DFT results

A substitutional Te impurity at the Cu site in roquesite (CuInS<sub>2</sub>) (1 in every 8 substituted) was studied in r2SCAN, where its lattice parameter a equals 5.580 Å, its lattice parameter c equals 11.29 Å, its avg. dopant–NN distance (4 neighbors) equals 2.848 Å and its relative variation of the volume per atom equals 3.537 %.
orthorhombic Mg<sub>2</sub>LaTaN<sub>4</sub> (Pmn2<sub>1</sub>, no. 31) was studied in HSE06, where its lattice parameter a equals 7.378 Å, its length of lattice vector b equals 5.940 Å and its lattice parameter c equals 5.458 Å.
Within r2SCAN, a freestanding sheet of ordered Ga<sub>0.5</sub>Al<sub>0.5</sub>Se is found to have a lattice parameter a of 3.760 Å and a separation of the outermost nuclei along the surface normal of 4.791 Å.
Within r2SCAN, B11 TiAg is found to have a lattice parameter a of 2.893 Å, a lattice parameter c of 8.183 Å, a ρ<sub>calc</sub> of 7.550 g cm⁻³, a mean nearest-neighbour (NN) spacing of 2.838 Å and a shortest interatomic contact of 2.783 Å. Experimentally, it has a = 4.11 Å (tP4).
A substitutional S impurity at the Se site in tetradymite-type Sb<sub>2</sub>SeTe<sub>2</sub> (1 in every 13 substituted) was studied in r2SCAN+D3(BJ), where its lattice parameter a equals 4.191 Å, its lattice parameter c equals 30.58 Å, its avg. dopant–NN distance (6 neighbors) equals 2.957 Å and its relative variation of the volume per atom equals -0.256 %.
Within r2SCAN+D3(BJ), a substitutional Bi impurity at the S site in rhombohedral V<sub>2</sub>CS<sub>2</sub> (R-3m, no. 166) (1 in every 14 substituted) is found to have a lattice parameter a of 3.051 Å, a lattice parameter c of 25.87 Å, an avg. dopant–NN distance (3 neighbors) of 2.923 Å and a relative variation of the volume per atom of 3.158 %.
Within r2SCAN, Te substituting for S (site 1 of 2) in Sc8P3S4O (R-3m) (1 in 8) is found to have a lattice parameter a of 7.351 Å, a lattice parameter c of 18.22 Å, an avg. dopant–NN distance (6 neighbors) of 2.907 Å and a relative variation of the volume per atom of 2.510 %.
monoclinic CsAuZnSe<sub>2</sub> (C2/m, no. 12) was studied in r2SCAN, where its lattice parameter a equals 6.335 Å, its length of lattice vector b equals 13.82 Å and its lattice parameter c equals 6.690 Å.
Within r2SCAN, a substitutional Au impurity at the Pt site in cubic RhPtSi (F-43m, no. 216) (1 in every 8 substituted) is found to have a lattice parameter a of 5.632 Å, an avg. dopant–NN distance (4 neighbors) of 2.499 Å and a relative variation of the volume per atom of 0.641 %.
Within PBEsol, monoclinic Hf<sub>3</sub>Zr<sub>2</sub>CN<sub>4</sub> (C2/m, no. 12) is found to have a lattice parameter a of 5.575 Å, a length of lattice vector b of 3.219 Å and a lattice parameter c of 13.24 Å.
Within HSE06, tetragonal Zn<sub>5</sub>S<sub>2</sub>SeTe<sub>2</sub> (I-4m2, no. 119) is found to have a lattice parameter a of 4.094 Å and a lattice parameter c of 28.64 Å.
Within PBEsol, F substituting for O (site 2 of 2) in Ba2CaRuO6 (I4/m) (1 in 18) (remark: not the ground state) is found to have a lattice parameter a of 5.862 Å, a lattice parameter c of 8.324 Å, a mean dopant–nearest-neighbour distance of 2.142 Å and a relative variation of the volume per atom of 0.730 %.
Within r2SCAN, RuCo2Cu (R3m) is found to have a lattice parameter a of 2.575 Å and a lattice parameter c of 50.06 Å.
tetragonal ordered Hf<sub>0.2</sub>Ti<sub>0.8</sub>C (I4/mmm, no. 139) was studied in r2SCAN, where its lattice parameter a equals 3.118 Å and its lattice parameter c equals 21.93 Å.
trigonal Pb<sub>2</sub>SnSeTe<sub>2</sub> (P3m1, no. 156) was studied in r2SCAN, where its lattice parameter a equals 4.499 Å and its lattice parameter c equals 11.01 Å.
Within r2SCAN, orthorhombic La<sub>2</sub>Pd<sub>4</sub>ZnAl<sub>3</sub> (C222, no. 21) is found to have a lattice parameter a of 6.061 Å, a length of lattice vector b of 6.473 Å and a lattice parameter c of 10.03 Å.